First-principles data

Ta3W (P4/mmm)
functional: PBE
bulk modulus: 219 GPa

GaInAg2O4 (P-6m2)
functional: PBE
bulk modulus: 119 GPa

Nb2W3 (I4/mmm)
functional: PBEsol
bulk modulus: 263 GPa

Ba3SeTe2 (P-6m2), at the lattice parameters of Pb3SeTe2
functional: PBEsol
bulk modulus: 79 GPa

Au3TlNI (P3m1)
functional: PET-OMAD-S (machine-learned potential)
bulk modulus: 25 GPa

Cd3MgS2Se2 (Cmm2)
functional: PBEsol
bulk modulus: 56 GPa

W2CuCdO8 (P2)
functional: SevenNet-0 (machine-learned potential)
bulk modulus: 80 GPa

argutite (GeO2), under 5 GPa
functional: PBEsol
bulk modulus: 257 GPa
lab value: GeO2 (tetragonal, P42/mnm) at ambient pressure: bulk modulus 259 GPa

Sn2LaKO6 (P4/mmm)
functional: PBEsol+U
bulk modulus: 157 GPa

GaInSc4Bi2N8 (Cmmm)
functional: SevenNet-0 (machine-learned potential)
bulk modulus: 184 GPa

Cu5ClBr4 (I4/mmm)
functional: PBEsol+D3
bulk modulus: 75 GPa

RuCo2PtSi8 (P4/mmm)
functional: SevenNet-l3i5 (machine-learned potential)
remark: doubtful: it relaxed to a cell whose proportions differ from the given one's by over 8%
bulk modulus: 165 GPa

fluorite-type PtGa2 (Fm-3m)
functional: PBE
bulk modulus: 110 GPa

CdMgS2 (R3m)
functional: PBE
bulk modulus: 55 GPa

ZrN (Fm-3m), at the lattice parameters of TiN
functional: r2SCAN
bulk modulus: 650 GPa
lab value: unstrained ZrN (cubic rocksalt, Fm-3m): bulk modulus 249 GPa

GePN3 (Amm2)
functional: MACE-MPA-0 (machine-learned potential)
bulk modulus: 173 GPa